Computed values

Sc3As2Se (Immm) was studied in r2SCAN, where its λ⟨ω²⟩ (r2SCAN, with any SOC correction) equals 128 meV² and its Allen–Dynes logarithmic average frequency equals 23.2 meV. Within r2SCAN, Ca2YNbO6 (P21/c) is found to have a net magnetic moment μ of 0.00 Bohr magnetons per atom.